CaSc2S4 in Pnma, F on S's site, site 4c at 0.47 0.25 0.28, in the growth that favours it most by r2SCAN with HSE06 band edges -> ΔHf (EF = E_VBM + Eg/2) 0.08 eV
BaHgSe2 in Pmc21, interstitial H by r2SCAN+rVV10 with HSE06 band edges -> (1+/1−) thermodynamic transition level above the valence band edge 1.21 eV, (1+/1−) thermodynamic transition level below the conduction band edge 0.36 eV
IGZO (InGaZnO4) in P2/m, No. 10, Hf_{In}–V_{O} center, an ordered alloy by r2SCAN meta-GGA -> (3+/1+) thermodynamic transition level above the valence band edge 1.46 eV
Hg2Ge2As3P in C2, (110) surface, ending in half a plane of As over Hg by r2SCAN+rVV10 -> mean E_surf 0.67 J/m², mean direction-averaged surface stress (tensile positive) 1.6 N/m
Ac3Si2S8I in C2/c, No. 15 by r2SCAN+rVV10 -> formation enthalpy -1.85 eV per atom
Ba-Al compound Ba7Al10 in R-3m, No. 166, (10-11)-oriented surface, terminated by Al over Al, Ba and 2 Al by r2SCAN meta-GGA -> vacuum work function 3.02 eV
V3Se4 (vanadium selenide) in C2/m, No. 12, Si at infinite dilution by r2SCAN meta-GGA (remark: it replaces V) -> enthalpy of solution at saturation 0.81 eV, ΔV 4.3 Å³ per solute atom
orthorhombic lutetium molybdate, F_{O} center, site 8d at 0.24 0.32 0.48 by r2SCAN with HSE06 band edges (remark: further charges may be stable) -> zero-phonon line energy E_ZPL for capture of a hole by the defect with charge 0 4.07 eV, reorganisation energy λ for hole capture by a centre of charge 0 1.42 eV, avg. phonon energy (h⁺ capture at q = 0) 68 meV, classical hole capture barrier (q = 0) 1.24 eV, luminescence band maximum for radiative capture of a hole by the defect with charge 0 2.65 eV, luminescence band width at 300 K for capture of a hole by the defect with charge 0 0.78 eV